Computed values

Crystal  Symmetry  System  Theory  Remark  Result
Co3N  P-6m2, No. 187  -  PBEsol+DMFT  -  highest long-lived on-site d-electron moment in the paramagnetic (PM) phase 1.203 μ_B; largest unscreened (instantaneous) d-shell local moment 1.752 μ_B; quasiparticle mass enhancement 1/Z 2.356
Sc4MoAl3  I4/mmm, No. 139  -  PBEsol+DMFT  -  highest long-lived on-site d-electron moment in the paramagnetic (PM) phase 0.087 μ_B; largest unscreened (instantaneous) d-shell local moment 1.670 μ_B; quasiparticle mass enhancement 1/Z 1.031
rutile MoO2  -  -  PBEsol+DMFT  -  highest long-lived on-site d-electron moment in the paramagnetic (PM) phase 1.634 μ_B; largest unscreened (instantaneous) d-shell local moment 2.124 μ_B
Hf2TiMnAl3  P6mm  +1% uniaxial strain along [11-20]  PBEsol+DMFT  -  highest long-lived on-site d-electron moment in the paramagnetic (PM) phase 2.067 μ_B; largest unscreened (instantaneous) d-shell local moment 2.792 μ_B
RhP  P63/mmc, No. 194  -  PBEsol+DMFT  -  highest long-lived on-site d-electron moment in the paramagnetic (PM) phase 0.058 μ_B; largest unscreened (instantaneous) d-shell local moment 1.188 μ_B; quasiparticle mass enhancement 1/Z 1.061
half-Heusler ZrRhBi  -  -  PBEsol+DMFT  -  highest long-lived on-site d-electron moment in the paramagnetic (PM) phase 0.033 μ_B; largest unscreened (instantaneous) d-shell local moment 1.162 μ_B
TiRuAl2  F-43m, No. 216  -  PBEsol+DMFT  -  highest long-lived on-site d-electron moment in the paramagnetic (PM) phase 0.037 μ_B; largest unscreened (instantaneous) d-shell local moment 1.614 μ_B
Sr2MnWO6  I4/m, No. 87  -  PBEsol+DMFT  not the ground state  highest long-lived on-site d-electron moment in the paramagnetic (PM) phase 4.776 μ_B; largest unscreened (instantaneous) d-shell local moment 4.799 μ_B
CrAl2ScN  P4/mmm, No. 123  lattice fixed to that of CrFe2ScN  PBEsol+DMFT  -  highest long-lived on-site d-electron moment in the paramagnetic (PM) phase 0.423 μ_B; largest unscreened (instantaneous) d-shell local moment 1.955 μ_B; quasiparticle mass enhancement 1/Z 1.200
RhAsTe  Pmn21, No. 31  -  PBEsol+DMFT  -  highest long-lived on-site d-electron moment in the paramagnetic (PM) phase 0.000 μ_B; largest unscreened (instantaneous) d-shell local moment 1.160 μ_B; quasiparticle mass enhancement 1/Z 1.042
SrIrFeB2  I-4m2, No. 119  -  PBEsol+DMFT  -  highest long-lived on-site d-electron moment in the paramagnetic (PM) phase 0.631 μ_B; largest unscreened (instantaneous) d-shell local moment 1.777 μ_B; quasiparticle mass enhancement 1/Z 1.576
Mn4Ru2AlGa5  I4mm, No. 107  -  PBEsol+DMFT  not the ground state  highest long-lived on-site d-electron moment in the paramagnetic (PM) phase 3.005 μ_B; largest unscreened (instantaneous) d-shell local moment 3.284 μ_B
WVN  P3m1  -  PBEsol+DMFT  -  highest long-lived on-site d-electron moment in the paramagnetic (PM) phase 0.258 μ_B; largest unscreened (instantaneous) d-shell local moment 1.819 μ_B; quasiparticle mass enhancement 1/Z 1.235
MoS2  R-3m, No. 166  -  PBEsol+DMFT  -  highest long-lived on-site d-electron moment in the paramagnetic (PM) phase 0.101 μ_B; largest unscreened (instantaneous) d-shell local moment 1.765 μ_B; quasiparticle mass enhancement 1/Z 1.088
PtCo3Ge2  P4mm, No. 99  -  PBEsol+DMFT  -  highest long-lived on-site d-electron moment in the paramagnetic (PM) phase 0.698 μ_B; largest unscreened (instantaneous) d-shell local moment 1.541 μ_B; quasiparticle mass enhancement 1/Z 1.797
RbVCl3  P63/mmc, No. 194  -  PBEsol+DMFT  not the ground state  highest long-lived on-site d-electron moment in the paramagnetic (PM) phase 2.909 μ_B; largest unscreened (instantaneous) d-shell local moment 3.002 μ_B